Simulation summary

r2SCAN shifted to the HSE06 gap gives SrCu2Se2 (Pnma) a RI at 589 nm (along a) of 3.23, a refractive index at 589 nm for light polarized along b of 2.93 and a n (E ∥ c, λ = 589 nm) of 3.34.

r2SCAN+rVV10 shifted to the HSE06 gap predicts that RbLi2Br2Cl (Cmcm) has a RI at 589 nm (along a) of 1.67, a refractive index at 589 nm for light polarized along b of 1.66 and a n (E ∥ c, λ = 589 nm) of 1.67.

r2SCAN+U shifted to the HSE06 gap gives calcium manganese oxide (Pnma) a RI at 589 nm (along a) of 2.97, a refractive index at 589 nm for light polarized along b of 2.94 and a n (E ∥ c, λ = 589 nm) of 2.96.

r2SCAN+rVV10 shifted to the HSE06 gap gives K3Ag3Sb2 (R-3m) an ordinary refractive index at 589 nm of 3.91 and a n (E ∥ c, λ = 589 nm) of 3.96.

r2SCAN+U+rVV10 shifted to the HSE06 gap predicts that Mg2NiBr6 (C2/m) has a 589 nm refractive index along an indicatrix axis inclined at 27° to a of 1.91, a n at 589 nm along the indicatrix axis 43° from the crystallographic c axis of 1.95 and a refractive index at 589 nm for light polarized along b of 1.96.

r2SCAN+rVV10 shifted to the HSE06 gap predicts that Au2Sb3Xe2F19 (P-1) has a n at 589 nm along the indicatrix axis 48° from the crystallographic c axis of 0.00, a 589 nm refractive index along an indicatrix axis inclined at 40° to a of 1.58 and a refractive index n at 42° from [010] (λ = 589 nm) of 1.86.

r2SCAN+rVV10 shifted to the HSE06 gap gives Ba2ZnP2 (Ibam) a RI at 589 nm (along a) of 3.31, a refractive index at 589 nm for light polarized along b of 3.40 and a n (E ∥ c, λ = 589 nm) of 3.74.

r2SCAN shifted to the HSE06 gap gives CaPH (P21/m) a 589 nm refractive index along an indicatrix axis inclined at 41° to a of 2.73, a refractive index at 589 nm for light polarized along b of 2.82 and a n at 589 nm along the indicatrix axis 34° from the crystallographic c axis of 2.84.

r2SCAN+rVV10 shifted to the HSE06 gap gives C9H11N3O2S (Cc) a 589 nm refractive index along an indicatrix axis inclined at 35° to a of 1.92, a refractive index at 589 nm for light polarized along b of 2.13 and a n at 589 nm along the indicatrix axis 52° from the crystallographic c axis of 2.16.

r2SCAN+rVV10 shifted to the HSE06 gap predicts that MgMnTe2 (P-4m2) has an ordinary refractive index at 589 nm of 2.56 and a n (E ∥ c, λ = 589 nm) of 2.51.

Experimentally, CaAs2O6 (P-31m) has a refractive index of 1.635 (at 589 nm, greatest principal value). r2SCAN shifted to the HSE06 gap gives CaAs2O6 (P63/mcm) an ordinary refractive index at 589 nm of 1.84 and a n (E ∥ c, λ = 589 nm) of 1.79.

r2SCAN+rVV10 shifted to the HSE06 gap predicts that Na2NpCl5 (Cmcm) has a RI at 589 nm (along a) of 1.61, a refractive index at 589 nm for light polarized along b of 1.61 and a n (E ∥ c, λ = 589 nm) of 1.65.

r2SCAN+rVV10 shifted to the HSE06 gap predicts that CsNaIn2I4 (P2/m) has a RI at 589 nm (along a) of 2.23, a refractive index at 589 nm for light polarized along b of 2.23 and a refractive index at 589 nm normal to the ab plane of 2.25.

In the lab, Ca11Si4O18S (jasmundite, I-4m2) shows a refractive index of 1.715 (at 589 nm, in the basal plane) and a refractive index of 1.728 (at 589 nm, along c). r2SCAN shifted to the HSE06 gap predicts that Ca11Si4O18S (I4/mmm) has an ordinary refractive index at 589 nm of 1.77 and a n (E ∥ c, λ = 589 nm) of 1.78.

r2SCAN shifted to the HSE06 gap predicts that Na4CoIr3S8 (R-3m) has an ordinary refractive index at 589 nm of 3.52 and a n (E ∥ c, λ = 589 nm) of 2.63.

r2SCAN+rVV10 shifted to the HSE06 gap gives RbLuSe2 (R-3m) an ordinary refractive index at 589 nm of 2.46 and a n (E ∥ c, λ = 589 nm) of 2.33.

r2SCAN shifted to the HSE06 gap gives Ba2Ca2OSe2F2 (I4/mmm) an ordinary refractive index at 589 nm of 2.06 and a n (E ∥ c, λ = 589 nm) of 2.02.

r2SCAN+rVV10 shifted to the HSE06 gap predicts that Cs3CdGe2Br9 (P-3m1) has an ordinary refractive index at 589 nm of 2.59 and a n (E ∥ c, λ = 589 nm) of 2.90.

r2SCAN+rVV10 shifted to the HSE06 gap gives C18H12ClN2O2Rh (P-1) a 589 nm refractive index along an indicatrix axis inclined at 32° to a of 1.74, a refractive index n at 9° from [010] (λ = 589 nm) of 2.07 and a n at 589 nm along the indicatrix axis 7° from the crystallographic c axis of 2.73.

r2SCAN shifted to the HSE06 gap predicts that Ca2InTaO6 (P21/c) has a n at 589 nm along the indicatrix axis 13° from the crystallographic c axis of 2.00, a 589 nm refractive index along an indicatrix axis inclined at 21° to a of 2.02 and a refractive index at 589 nm for light polarized along b of 2.02.

r2SCAN+U shifted to the HSE06 gap predicts that Ba2CuMgV2F14 (C2/c) has a 589 nm refractive index along an indicatrix axis inclined at 45° to a of 1.56, a n at 589 nm along the indicatrix axis 42° from the crystallographic c axis of 1.60 and a refractive index at 589 nm for light polarized along b of 1.62.

r2SCAN+U shifted to the HSE06 gap predicts that CrTa2O5N (Pmn21) has a RI at 589 nm (along a) of 2.64, a refractive index at 589 nm for light polarized along b of 2.38 and a n (E ∥ c, λ = 589 nm) of 2.35.

r2SCAN+rVV10 shifted to the HSE06 gap predicts that Cs2AgAuBr2Cl4 (I4/mmm) has an ordinary refractive index at 589 nm of 1.22 and a n (E ∥ c, λ = 589 nm) of 2.43.

r2SCAN+rVV10 shifted to the HSE06 gap gives Cs2RbTaPo4 (I-42m) an ordinary refractive index at 589 nm of 2.90 and a n (E ∥ c, λ = 589 nm) of 2.94.